Simulation summary

We ran WC on Cr2WNbN2 (P4/nmm) (ordered P4/nmm structure with 0% unlike-atom pairs) (remark: doubtful: it includes the strain energy of another functional's geometry) and found that its energy measured from that of the P4/nmm ordering with an unlike-pair fraction of 50% is 0.929 meV/atom.